Calculated properties

[HISS] Zr4CuP (P4/mcc), boron-on-phosphorus substitution (B(P)), site fraction 1/4: density of states N(E) averaged over approximately EF ± 0.4 eV = 0.688 states/eV per atom